First-principles data

| Formula | Symmetry | System | Theory | Remark | Result |
|---|---|---|---|---|---|
| monoclinic In8N7As | #8 | +2% biaxial strain in the (100) plane | DFT (PBE) | - | average DOS within approximately ±0.4 eV of the Fermi level 0.057 states/eV per atom; energy relative to the unstrained structure 7.874 meV atom⁻¹; mean in-plane normal stress in the tension-positive convention 3.571 GPa |
| hexagonal ordered Ta0.5Nb0.5N | #174 | +3% uniaxial strain along [0001], other dimensions held | DFT (PBE) | - | average DOS within approximately ±0.4 eV of the Fermi level 0.151 states/eV per atom; energy relative to the unstrained structure 18.82 meV atom⁻¹; longitudinal stress in uniaxial tension (+) or compression (−) 16.32 GPa |
| monoclinic Sb3B5As8 | #6 | - | revTPSS | doubtful: the average over energy may be far from the value at the Fermi level itself, and can even change the other way | average DOS within approximately ±0.4 eV of the Fermi level 0.180 states/eV per atom |
| monoclinic HfV2TiSi8 (hafnium vanadium titanium silicide) | #8 | on the lattice of HfZr2TiSi8 | DFT (r2SCAN) | - | average DOS within approximately ±0.4 eV of the Fermi level 0.483 states/eV per atom |
| hexagonal Zr4Al3C6 (zirconium aluminum carbide) | #194 | at 2.5 GPa | DFT (r2SCAN) | - | average DOS within approximately ±0.4 eV of the Fermi level 0.085 states/eV per atom |
| orthorhombic WPtS2Se2 | #44 | - | DFT (PBE) | - | average DOS within approximately ±0.4 eV of the Fermi level 0.487 states/eV per atom |
| cubic RuAgO3 (ruthenium silver oxide) | #227 | - | DFT (PBE) | - | average DOS within approximately ±0.4 eV of the Fermi level 0.770 states/eV per atom |
| monoclinic WGeSi | #12 | - | DFT (PBEsol) | - | average DOS within approximately ±0.4 eV of the Fermi level 0.196 states/eV per atom |
| orthorhombic TaWMo2Si8 (tantalum tungsten molybdenum silicide) | #47 | - | LDA (VWN) | - | average DOS within approximately ±0.4 eV of the Fermi level 0.222 states/eV per atom |
| tetragonal Na2Mn2PAs | #99 | spins alternating (110) planes | AM05 | - | average DOS within approximately ±0.4 eV of the Fermi level 0.832 states/eV per atom; highest spin magnetic moment among all atomic sites 2.135 Bohr magnetons |
| trigonal Bi2Te (bismuth telluride) | #164 | - | DFT (PBEsol) | doubtful | average DOS within approximately ±0.4 eV of the Fermi level 0.534 states/eV per atom |
| stage-1 RbC8 | - | on the lattice of KC8 | RPBE | doubtful | average DOS within approximately ±0.4 eV of the Fermi level 0.181 states/eV per atom |